H3PO4-induced splitting of Si(OH)F2-OSiH3 (SiO2 model cluster) at its Si–O bond under aqueous conditions, explicit solvation by 4 further H2O, 1 mol dm⁻³ etchant, by an associative mechanism
functional: ωB97M-V/SMD//B3LYP-D4
remark: this method missed its lab check
relative electronic energy of the product complex (separated reactants set to zero): -27.9 kJ mol⁻¹

amorphous In-Ga mixed oxide with a molar In-to-Ga ratio of 2:1, O atom (bonded to 4 In; 2.32 Å from the defect) at interstitial H (charge +1; as a hydroxyl; nearest metals In at 2.3 Å, In at 2.5 Å, In at 2.8 Å, In at 2.8 Å and In at 2.8 Å)
functional: LAK on r2SCAN geometries
remark: such values missed their lab check; a learned potential made the glass
¹⁷O quadrupolar coupling constant C_Q: -2.43 MHz

HfZrO4 in Pc, Ga on Hf's site next to interstitial H, polar orthorhombic phase, Hf and Zr in alternate (001) planes, charge -1, spin 1/2, about C1 symmetry, nucleus: O with 1 H at 1.02 Å, 2 Zr at 2.17 to 2.29 Å and 1 Hf at 2.19 Å, 2.91 Å from the atom with the most spin
functional: HSE06
remark: this charge is never the stable one
p contribution to the site's PAW-sphere spin magnetisation: 0.066 electrons

the reaction CH3N(C)CH2CN(CH)CH3* → CH3N(C)CH2CNCH3* + CH* on Co(0001)
functional: harmonic transition-state theory on optB88-vdW//rev-vdW-DF2
remark: the same calculation in rev-vdW-DF2 missed its lab check on barriers
200 °C forward rate constant, log10(k/s⁻¹): 8.1
300 °C forward rate constant, log10(k/s⁻¹): 9.0
400 °C forward rate constant, log10(k/s⁻¹): 9.7
log10 of the backward rate constant in site⁻¹ s⁻¹ at 300 °C and unit coverages: 0.2

Ti2AlC in P63/mmc, K on Al's site
functional: optB86b-vdW on r2SCAN geometries
remark: not checked against measurements
solution energy of K relative to bulk K and bulk Al: 4.05 eV

Nd/Al co-doped BaTiO3 perovskite (1 Nd replacing Ba and 1 Al replacing Ti per 8 f.u.), R3m, one SQS, σij = 0
functional: HSE06 on r2SCAN+rVV10 geometries
remark: not checked against measurements; 4f levels left out
calculated bandgap: 3.64 eV

TiN(111), with a full layer of NH in the places of the next N, F atom (in F3Ti; bonded to Ti; one of 3 alike) of the adsorbed product of the step N-H* + TiF4 → N-TiF3* + HF, coverage 1.08 per nm²
functional: r2SCAN on r2SCAN+rVV10 geometries
remark: an idealized termination; the product may have lower forms
ground-state q_Bader(F): -0.68 e
Q_Bader of F (final state, incl. core-hole charge): 0.01 e
increase in the adsorbate's Bader electron population with the core hole (an overestimate of the charge transfer): 0.57

aqueous Si-N bond scission in Si(NH2)F2-NHSiH3 (a cluster representing silicon nitride) by H3PO4 in the presence of H3O⁺, 1 M pre-complexed etchant, +3 explicit H2O, associative route, alternative to the lowest route found
functional: PBE0-D3(BJ)/SMD//B3LYP-D4
remark: this method missed its lab check; ωB97M-V's Si-N barriers are far below those from measured etch rates
Gibbs free energy barrier at 25 °C (largest rise from the reactants or any preceding minimum): 51.3 kJ mol⁻¹